{"compound": "polar orthorhombic ZrO₂ (space group 29) with cation-site La at 12.5% and compensating O vacancies on 3.12% of the O sublattice", "system": "(001) thin film under +2% biaxial strain, one quasirandom Zr₂₈La₄O₆₂ supercell", "method": "r²SCAN+rVV10", "remark": "the polar phase is strongly distorted", "density [g/cm^3]": 5.880, "effective infrared-active mode frequency [cm⁻¹]": 235}
{"compound": "Mo (110), bare", "system": "reaction MoCp2H2 → MoH(C5H5)2* + H* (MoCp2H2 = bis(cyclopentadienyl)dihydridomolybdenum), in-plane cell area 1.12 nm²", "method": "RPBE//r²SCAN+rVV10", "remark": "not checked against measurements; the product isn't quite the equation's", "reaction energy to the adsorbed products, relative to the separated reactants [eV]": -1.62}
{"compound": "InGaZnO₄", "space_group": "P2/m, No. 10", "system": "fluorine interstitial, ordered cations, spin moment of 1 μB in the 0 charge state and 0 μB in the -1 charge state", "method": "DD-r²SCAN", "remark": "such values missed their lab check", "E_rel (q = 0, from the q = -1 geometry) [eV]": 1.19, "E_rel (q = -1, from the q = 0 geometry) [eV]": 1.95}
{"compound": "SiI₂(a) → SiI(a) + I(a) on the Si-terminated (112) face of the tetragonal polymorph of MoSi₂", "method": "harmonic transition-state theory on r²SCAN+rVV10//rev-vdW-DF2", "remark": "the same calculation in rev-vdW-DF2 missed its lab check on barriers; the surface itself rearranges", "log10 of the site-normalized backward rate constant in s⁻¹ at unit coverages, 300 °C": 8.0}
{"compound": "Si on Al's site in a stack of amorphous Al2O3 between TiN(001) electrodes with 5.2 more O per nm²", "system": "2.2 Å from the electrode's outer plane at interface 1, at a site bonded to 1 N + 5 O, 8.6×10¹³ per cm²", "method": "HSE06", "remark": "one site in one model", "ΔN_Bader of the electrode due to the defect (positive for electrons gained)": 0.36, "Bader partial charge of Si [e]": 3.26}
{"compound": "Ru (0001), bare", "system": "bis(cyclopentadienyl)dihydridomolybdenum adsorbed, in-plane cell area 1.01 nm²", "method": "transition-state theory on rev-vdW-DF2//r²SCAN+rVV10", "remark": "this method missed its lab check on desorption; crowded by its periodic images; the adsorbed molecule has a nearly broken bond", "Arrhenius desorption activation energy of the intact molecule at 250 °C [eV]": 3.88, "log10 of the rate coefficient for molecular desorption in s⁻¹ at 150 °C": -28.2, "log10 of the rate coefficient for molecular desorption in s⁻¹ at 250 °C": -19.3, "log10 of the rate coefficient for molecular desorption in s⁻¹ at 350 °C": -13.4, "log10 of the rate coefficient for molecular desorption in s⁻¹ at 450 °C": -9.1}
{"compound": "amorphous oxide with a metal composition of In:Ga:Zn = 1:1:2", "system": "In atom (with a share of the trapped electrons; neighbours O at 2.16, 2.17, 2.19, 2.20 and 2.61 Å; nearest metal In at 2.96 Å; 3.96 Å from the defect) at an O vacancy holding one H (charge -1; as H on metal; the missing O was bonded to 1 In, 1 Ga and 2 Zn; nearest metals Zn at 1.9 Å, Zn at 1.9 Å, In at 2.5 Å, Ga at 2.9 Å and In at 3.4 Å)", "method": "HSE06 on r²SCAN geometries", "remark": "such values missed their lab check, which had only other elements; a learned potential made the glass; it may ionize in a larger cell; metals trap two of the electrons, and in HSE06 such forms are almost never as stable as charge +1; includes a lasting rearrangement of the glass", "¹¹⁵In NQCC (C_Q) [MHz]": 154, "EFG asymmetry parameter η": 0.48}
{"compound": "4H-SiC", "system": "ruthenium incorporated on the carbon sublattice, polytype 4H, C_k site, neutral charge state, directional average", "method": "HSE06 (partly with r²SCAN force constants) + T-matrix and Boltzmann transport", "remark": "the same calculation in r2SCAN missed its lab check; rough, as it's largely extrapolated to long waves; from a small supercell, whose images affect the defect strongly; rough, as it relaxed to another structure than r2SCAN's; that move may be an artifact of one k-point", "κ_lat(300 K) at a defect concentration of 1×10²¹ cm⁻³ [W/(m·K)]": 48.9}
{"compound": "hydroxyl-covered monoclinic HfO₂(1̄11) with OH densities of 2.3 nm⁻² (terminal) and 2.3 nm⁻² (bridging)", "system": "surface O atom (bonded to 3 Hf, and to Ru of the adsorbate; 1.4 Å below the adsorbate-free surface's top heavy atom; one of 2 alike) beside the adsorbed product of the step O-H* + RuCp2 → O-Ru(C5H5)* + CpH, adsorbate coverage of 0.76 per nm²", "method": "r²SCAN+rVV10", "remark": "the product may have lower forms", "smallest bonded O–Hf distance [Å]": 2.18, "longest O-Hf bond distance [Å]": 2.27, "interatomic distance of the O-Ru bond (substrate to adsorbate) [Å]": 2.20}
{"compound": "Al₃V", "space_group": "I4/mmm, No. 139", "system": "vanadium antisite on the aluminum site, D022, mult. 4, site sym. -4m2", "method": "PBEsol + dilute-defect thermodynamics", "remark": "not checked against measurements", "effective formation energy at 300 °C in the stoichiometric crystal [eV]": 1.54, "apparent activation energy of defect formation at 300 °C for a 0.2 at.% Al excess [eV]": 3.23, "apparent activation energy of defect formation at 300 °C for a 0.2 at.% V excess [eV]": 0.28}
{"compound": "the reactant complex of the gas-phase reaction Si(OCH3)3(CH2CH2CH3) + HOSiH2OSiH2OH → Si(OCH3)2(CH2CH2CH3)(OSiH2OSiH2OH) + CH3OH", "system": "singlet; path: proton relay through the neighboring OH; second reactant: a molecular model of a pair of neighbouring silanols; surface modeled: silica", "method": "PW6B95-D3(BJ)//ωB97X-D3(BJ)", "remark": "not checked against measurements", "relative enthalpy at 298 K (vs. separated reactants) [kJ mol⁻¹]": -53.0}
{"compound": "gas-phase dissociation HfCpF → HfF + Cp", "method": "B2GP-PLYP-D3(BJ)//ωB97X-D3(BJ)", "remark": "not checked against measurements", "D_0 [eV]": 4.40}
{"compound": "wurtzite-structure GaN with 25% of its cation sites occupied by B", "system": "σ = 0, Ga₃₆B₁₂N₄₈ SQS (one configuration), homogeneous P reversal, wurtzite → h-BN-like → inverted wurtzite", "method": "r2SCAN", "remark": "not checked against measurements", "ΔEsw (switching barrier) [meV per formula unit]": 332.4, "energy of the switched state referenced to the as-built state, dopants staying on the same sites [meV per formula unit]": -0.7}
{"compound": "amorphous MoO3 with 4.1 OH per nm² (a model of molybdenum's native oxide)", "system": "reaction Hf(OtBu)4 → Hf(OtBu)3* + OtBu* (Hf(OtBu)4 = tetrakis(tert-butoxo)hafnium), 1.46 nm² cell, gas at 10 Pa", "method": "transition-state theory on rev-vdW-DF2//r²SCAN+rVV10", "remark": "this method missed its lab check on sticking probabilities; from a constrained structure, not a true saddle; one patch of a glass that a learned potential made; with estimated vibrations", "decadic logarithm of the rate coefficient in s⁻¹ for reaction out of the adsorbed state at 250 °C": 12.8}
{"compound": "the reaction Si3H8* → SiH3SiHSiH3* + H* on Ru/Si-terminated CsCl-type RuSi(110) precovered with 1.2 dmbd per nm²", "system": "1.7 nm² cell, dmbd: 2,3-dimethylbutadiene", "method": "harmonic transition-state theory on rev-vdW-DF2", "remark": "this method missed its lab check on clean surfaces' barriers; the surface itself rearranges", "common logarithm of the reaction probability per surface collision from the gas phase at 300 °C, layer blocking not included": 0.0}
{"compound": "bare W(110)", "system": "reaction MoF6 → MoF5* + F* at a full inhibitor layer of 3-hexyne (bound by hexyne → C6H9* + ½ H2; 3.4 per nm²), less one molecule per cell,, 1.48 nm² cell", "method": "r²SCAN+rVV10", "remark": "an unconfirmed saddle", "partial charge of the reacting Mo atom at the transition state from Bader analysis [e]": 2.48, "partial charge of the reacting F atom at the transition state from Bader analysis [e]": -0.74}